Computed values

Compound, Symmetry, System, experiment, Theory, Remark, Result
In4Al3As4P3, R3m, -, -, GFN1-xTB (tight binding), -, mean atomic volume 24.5 Å3/atom
monoclinic silica, Cc, +0.75% biaxial strain in the (001) plane, -, r2SCAN, doubtful, directionally averaged hole effective mass (harmonic mean) 2.245 m₀
orthorhombic C₄H₁₀N₂O₄, P2₁2₁2₁, -, -, r²SCAN+D3(BJ)-ATM, -, directionally averaged hole effective mass (harmonic mean) 4.169 m₀
alpha-titanium aluminum carbide 312, -, -, "band gap = 0 eV (MAX phase, a metal, no gap)", HSE06, -, calculated VBM–CBM gap 0.00 eV
tetragonal VCrIr₆, P4/mmm, -, -, LDA, -, magnetic moment per atom 0.17 μB per atom
monoclinic C₄H₉PO₄S, Pc, +3% uniaxial strain along [001], -, LDA, doubtful, electron effective mass 4.39 m₀
hexagonal CaAuAs, P6̄m2, -, -, RPA@r²SCAN, -, formation energy -0.84 eV atom⁻¹
cubic HgSe₂, Fm3̄m, on the lattice of ZnSe2, -, r2SCAN, -, DOS near EF (about ±0.2 eV) 0.648 states/eV per atom; mean carrier speed at the Fermi energy 7.522 10⁵ m/s
tetragonal tellurium, P4₁, -, "Te (hexagonal, P3121): band gap = 0.33 eV", vdW-DF3-opt1, -, calculated VBM–CBM gap 0.19 eV
monoclinic Co₂Pt₃Ni₃, Cm, -, -, HSE06, -, DOS near EF (about ±0.2 eV) 0.309 states/eV per atom; spin polarisation near the Fermi level -8.44 %; maximum spin magnetic moment on a single atom 2.267 μ_B
rhombohedral Ti₂V₂C₃, R3m, -, -, MACE-MPA-0 (machine-learned potential), -, formation energy -0.62 eV atom⁻¹
C6H14P4O4Te2, P-1, +1.2% biaxial strain in the (001) plane, -, r²SCAN+D3(BJ), -, calculated minimum direct band gap 0.819 eV
tetragonal YPd₅Al₄, P4/mmm, -, -, HSE06, -, mean atomic volume 15.5 Å3/atom
NiAs-type beryllium selenide, -, -, -, HSE06, -, electron effective mass 0.37 m₀
tetragonal Nb₅WCr₄, P4/mmm, -, -, PET-OMat-S (machine-learned potential), -, mean atomic volume 15.4 Å3/atom
orthorhombic MgCuAgI₄, Ama2, -, -, PET-OMat-S (machine-learned potential), -, formation energy -0.66 eV atom⁻¹
rhombohedral La₂SiBr₂, R3̄m, -, -, r²SCAN+rVV10, doubtful, directionally averaged hole effective mass (harmonic mean) 0.915 m₀
orthorhombic W₂Si₃C₅, Imm2, -, -, MACE-MPA-0 (machine-learned potential), -, mean atomic volume 11.6 Å3/atom
BaCu2Se2, Pnma, -, -, BEEF-vdW, -, median photon energy of the optical transitions 3.691 eV
Pd5Cu3, P4/mmm, -, -, r2SCAN, -, "C33 195.6 GPa; C44 92.86 GPa; Poisson's ratio νH in the Hill approximation 0.362; speed of sound (longitudinal, polycrystalline) 4.752 km/s; transverse elastic wave velocity in the polycrystal 2.208 km/s; Debye temperature from elastic constants 309.5 K"
TaMoNiAl, F-43m, +1.5% uniaxial strain along [001], -, EAM (force field), -, energy difference ΔE with respect to the unstrained lattice 0.385 meV per atom; applied uniaxial stress (σ > 0 for tension) 0.529 GPa
FeB-type hafnium monosilicide, Pnma, -, -, rSCAN, -, DOS near EF (about ±0.2 eV) 0.209 states/eV per atom
tetragonal TiIr₂Ga, I4/mmm, -, -, PBEsol, -, Debye temperature from elastic constants 381.7 K
L10 NiFe, -, +2.25% shear strain between [001] and [110], -, HSE06, -, calculated VBM–CBM gap 0.00 eV